Computed values

1. CeThS4 (P4/mmm): r2SCAN shifted to the HSE06 gap calculated onset above band gap 0.42 eV, onset of direct absorption at 10 per μm 2.13 eV, direct absorption at 589 nm 6.1 per μm, efficiency of an ideal solar cell 0.5 μm thick by direct absorption 17.2 %
2. LaCuO<sub>3</sub> (P4/mbm): r2SCAN meta-GGA (remark: With all its spins parallel, the crystal lies 68 meV per spin above this order in r2SCAN, which is far less than in the model. So its spins don't follow the model, and none of these values can be relied on) Neel temperature 697 K, mean field temperature 912 K, Curie Weiss temperature -805 K, magnon bandwidth 533 meV, fastest magnon speed 200 km/s
3. Ca2NiPd3 (R-3m): r2SCAN meta-GGA resistivity times mean free path along worst axis 17.4 ×10⁻¹⁶ Ω m², spin polarisation of current 0.0 %
4. KNdTe<sub>2</sub> (R-3m): r2SCAN+rVV10 shifted to the HSE06 gap (remark: 4f levels left out) calculated onset above band gap 0.83 eV, onset of direct absorption at 10 per μm 2.82 eV, direct absorption at 589 nm 0.00 per μm, efficiency of an ideal solar cell 0.5 μm thick by direct absorption 5.7 %
5. AgTa(PO<sub>4</sub>)<sub>2</sub> (C2/m): r2SCAN meta-GGA field gradient Vzz (P) -4.74 ×10²¹ V/m², field gradient's asymmetry (P) 0.30
6. La<sub>2</sub>Pd<sub>4</sub>CuSn<sub>3</sub> (P-4m2): r2SCAN meta-GGA unscreened plasma energy of free electrons 4.07 eV, least unscreened plasma energy over polarisations 3.27 eV, lowest plasmon 11.50 eV, plasmonic quality −ε1/ε2 at 633 nm 0.08, sunlight absorbed by an opaque piece 42 %, daylight through a 10 nm film 34 %
7. C<sub>10</sub>H<sub>13</sub>Cl<sub>3</sub>N<sub>4</sub>Ni (Cc): r2SCAN+rVV10 mean Bader charge (Ni) 1.11 e, mean Bader charge (C) 0.31 e, mean Bader charge (N) -1.33 e, mean Bader charge (H) 0.24 e, mean Bader charge (Cl) -0.68 e
8. Ni<sub>2</sub>CuZn<sub>9</sub> (P-1): r2SCAN meta-GGA mean interband ε2 from 800 to 2500 nm 38
9. Au<sub>2</sub>ZnGa<sub>8</sub> (C2/m): r2SCAN meta-GGA plasma frequency 5.68 eV, rms Fermi velocity 8.76 ×10⁵ m/s, resistivity times mean free path 14.2 ×10⁻¹⁶ Ω m², lowest plasma frequency 5.06 eV, highest plasma frequency 6.26 eV, resistivity times mean free path along best axis 11.7 ×10⁻¹⁶ Ω m²
10. TiAu<sub>4</sub>Al (Cmmm): r2SCAN meta-GGA shear modulus 46.6 GPa, Young's modulus 128 GPa, Poisson ratio 0.37, density 14.4 g/cm³, hydrostatic bulk modulus 163 GPa, universal anisotropy index 2.1
11. ZrTi<sub>2</sub>Te (Cmcm): r2SCAN meta-GGA resistivity times mean free path along worst axis 30.7 ×10⁻¹⁶ Ω m²
12. calcium tungstate (I4<sub>1</sub>/a): r2SCAN meta-GGA mean electron mass 3.70 electron masses
13. Na<sub>2</sub>TmYTe<sub>4</sub> (P2/m): r2SCAN+rVV10 hole mass (along a) 0.38 m_e, hole mass (along b) 0.38 m_e, hole mass (normal to the ab plane) 2.5 m_e
14. CuInBr<sub>4</sub> (P-42c): r2SCAN+rVV10 volume 29.6 Å³ per atom
15. SnSbP (Cm): r2SCAN+rVV10 nearest neighbours (P–P) 2.15 Å, nearest neighbours (Sb–P) 2.56 Å, nearest neighbours (Sn–P) 2.65 Å
16. KAuZrTe<sub>2</sub>Se (P2<sub>1</sub>/m): r2SCAN+rVV10 volume 28.8 Å³ per atom